DFT (r2SCAN) gives intermetallic La2Au7Al3 [P2/m] an ε2 at 0.5 eV excluding the intraband (Drude) term of 100, an ε2 at 0.75 eV excluding the intraband (Drude) term of 57, an ε2 at 1 eV excluding the intraband (Drude) term of 31, an ε2 at 1.25 eV excluding the intraband (Drude) term of 21, an ε2 at 1.5 eV excluding the intraband (Drude) term of 16 and an ε2 at 2 eV excluding the intraband (Drude) term of 12.
DFT (r2SCAN) gives intermetallic BaCa5Mg6 [Cmmm] an ε2 at 3 eV excluding the intraband (Drude) term of 5.7 and an ε2 at 5 eV excluding the intraband (Drude) term of 2.3.
DFT (r2SCAN) gives NiCu2Au4 [I4/mmm] an ε2 at 0.5 eV excluding the intraband (Drude) term of 124, an ε2 at 0.75 eV excluding the intraband (Drude) term of 41, an ε2 at 1 eV excluding the intraband (Drude) term of 23, an ε2 at 1.25 eV excluding the intraband (Drude) term of 19, an ε2 at 1.5 eV excluding the intraband (Drude) term of 20 and an ε2 at 2 eV excluding the intraband (Drude) term of 19.
DFT (r2SCAN) gives intermetallic Ba2Au3InAl4 [P-4m2] an ε2 at 3 eV excluding the intraband (Drude) term of 10 and an ε2 at 5 eV excluding the intraband (Drude) term of 5.6.
DFT (r2SCAN) predicts that intermetallic Sc2Rh2Zn [Immm] has an ε2 at 3 eV excluding the intraband (Drude) term of 18 and an ε2 at 5 eV excluding the intraband (Drude) term of 8.3.
DFT (r2SCAN) gives intermetallic IrAg2Ga8 [C2/m] an ε2 at 0.5 eV excluding the intraband (Drude) term of 65, an ε2 at 0.75 eV excluding the intraband (Drude) term of 49, an ε2 at 1 eV excluding the intraband (Drude) term of 42, an ε2 at 1.25 eV excluding the intraband (Drude) term of 42, an ε2 at 1.5 eV excluding the intraband (Drude) term of 36 and an ε2 at 2 eV excluding the intraband (Drude) term of 37.
DFT (r2SCAN) gives Ti4Fe5Zn [P4/mmm] an ε2 at 3 eV excluding the intraband (Drude) term of 18 and an ε2 at 5 eV excluding the intraband (Drude) term of 8.5.
DFT (r2SCAN) gives intermetallic WRuIr6 [P4/mmm] an ε2 at 0.5 eV excluding the intraband (Drude) term of 158, an ε2 at 0.75 eV excluding the intraband (Drude) term of 105, an ε2 at 1 eV excluding the intraband (Drude) term of 64, an ε2 at 1.25 eV excluding the intraband (Drude) term of 43, an ε2 at 1.5 eV excluding the intraband (Drude) term of 38 and an ε2 at 2 eV excluding the intraband (Drude) term of 39.
DFT (r2SCAN) gives intermetallic YPdCu4 [P-6m2] an ε2 at 0.5 eV excluding the intraband (Drude) term of 121, an ε2 at 0.75 eV excluding the intraband (Drude) term of 59, an ε2 at 1 eV excluding the intraband (Drude) term of 28, an ε2 at 1.25 eV excluding the intraband (Drude) term of 15, an ε2 at 1.5 eV excluding the intraband (Drude) term of 11 and an ε2 at 2 eV excluding the intraband (Drude) term of 11.
DFT (r2SCAN) gives intermetallic MoMnRh2 [I4/mmm] an ε2 at 0.5 eV excluding the intraband (Drude) term of 58, an ε2 at 0.75 eV excluding the intraband (Drude) term of 52, an ε2 at 1 eV excluding the intraband (Drude) term of 54, an ε2 at 1.25 eV excluding the intraband (Drude) term of 40, an ε2 at 1.5 eV excluding the intraband (Drude) term of 39 and an ε2 at 2 eV excluding the intraband (Drude) term of 42.
DFT (r2SCAN) predicts that intermetallic FeNi3 [C2/m] has an ε2 at 3 eV excluding the intraband (Drude) term of 14 and an ε2 at 5 eV excluding the intraband (Drude) term of 4.9.
DFT (r2SCAN) gives intermetallic TaCoIrCu [F-43m] an ε2 at 0.5 eV excluding the intraband (Drude) term of 62, an ε2 at 0.75 eV excluding the intraband (Drude) term of 45, an ε2 at 1 eV excluding the intraband (Drude) term of 33, an ε2 at 1.25 eV excluding the intraband (Drude) term of 29, an ε2 at 1.5 eV excluding the intraband (Drude) term of 30 and an ε2 at 2 eV excluding the intraband (Drude) term of 22.
DFT (r2SCAN) predicts that intermetallic Sr2Rh2Al [C2/c] has an ε2 at 3 eV excluding the intraband (Drude) term of 9.8 and an ε2 at 5 eV excluding the intraband (Drude) term of 4.2.
DFT (r2SCAN) predicts that intermetallic BaMgPdAg [R3m] has an ε2 at 0.5 eV excluding the intraband (Drude) term of 58, an ε2 at 0.75 eV excluding the intraband (Drude) term of 49, an ε2 at 1 eV excluding the intraband (Drude) term of 30, an ε2 at 1.25 eV excluding the intraband (Drude) term of 17, an ε2 at 1.5 eV excluding the intraband (Drude) term of 12 and an ε2 at 2 eV excluding the intraband (Drude) term of 6.4.
DFT (r2SCAN) predicts that the magnesium rhodium iridium boride MgRhIr2B [P4/mmm] has an ε2 at 0.5 eV excluding the intraband (Drude) term of 25, an ε2 at 0.75 eV excluding the intraband (Drude) term of 24, an ε2 at 1 eV excluding the intraband (Drude) term of 25, an ε2 at 1.25 eV excluding the intraband (Drude) term of 16, an ε2 at 1.5 eV excluding the intraband (Drude) term of 16 and an ε2 at 2 eV excluding the intraband (Drude) term of 25.
DFT (r2SCAN) predicts that intermetallic LaCuZn [Pnma] has an ε2 at 3 eV excluding the intraband (Drude) term of 8.1 and an ε2 at 5 eV excluding the intraband (Drude) term of 5.1.